At the r2SCAN+SOC level, the (10-10) surface of Zr3PtCu2Al3 in P-62m (17.0 Å film) (remark: doubtful: it includes the strain energy of another functional's geometry) shows a surface energy per unit area of 2.21 J/m2.

At the optB88-vdW level, a (110)-oriented surface of TaRu3Si2 in P4/mmm, #123 (8.2 Å thick film) shows a density of electronic states g(E) within roughly 0.2 eV on either side of the Fermi level of 0.567 states/eV per atom.

At the DFT-PBEsol level, neutral antisite S on the Se sublattice in Y8CSe3S4 in R-3m, #166 (supercell size: 32 atoms) shows a density of electronic states g(E) within roughly 0.4 eV on either side of the Fermi level of 0.348 states/eV per atom.

At the DFT-r2SCAN level, a Sc atom occupying a Ti lattice site in NiAs-type titanium monosulfide (1/18 substitution) shows a unit-cell parameter a of 3.284 Å, a unit cell dimension c of 6.427 Å, a mean distance between the dopant and its 6 nearest neighbours of 2.528 Å and a volumetric strain based on volume per atom of 1.201 %.